crystal; symmetry; system; functional; result; lab value
KF; Fm3̄m; -; r2SCAN+rVV10; "longitudinal wave velocity vl 4.89 km s⁻¹; transverse acoustic velocity 2.67 km s⁻¹; Debye temp. 325 K"; longitudinal speed of sound = 4.63 km/s (NaCl structure, polycrystal, derived from elastic constants and density, VRH average), transverse speed of sound = 2.609 km/s (rock salt, 298 K, Hill average of single-crystal constants, ultrasonic pulse), Debye temperature = 336 K (calorimetric, low-temperature limit)
geikielite (MgTiO3); R-3; on the r2SCAN structure; r2SCAN0; calculated band-gap energy 6.39 eV; band gap = 3.7 eV (geikielite)